First-principles data

crystal  symmetry  functional  result  measured
stishovite (SiO2)  P42/mnm  r²SCAN  density 4.27 g/cm³; cohesive energy 6.33 eV/atom  density 4.29 g/cm³ (stishovite, quenched, zero pressure), cohesive energy 1809.7 kJ/mol (stishovite, 298 K, enthalpy of atomisation from thermochemical data)
V<sub>4</sub>BeB<sub>4</sub>  I4/mmm, #139  r²SCAN  density 5.17 g/cm³; cohesive energy 5.92 eV/atom; states at Fermi level 0.414 per eV per atom  -
PdAuIn<sub>2</sub>  Cmcm, #63  r²SCAN+rVV10  density 11.71 g/cm³; energy above competing phases 45 meV/atom; cohesive energy 3.77 eV/atom; states at Fermi level 0.35 per eV per atom  -
Be<sub>2</sub>(BO<sub>3</sub>)(NO<sub>3</sub>)  P2<sub>1</sub>, #4  r²SCAN  density 2.15 g/cm³; energy above competing phases -44 meV/atom; cohesive energy 5.51 eV/atom  -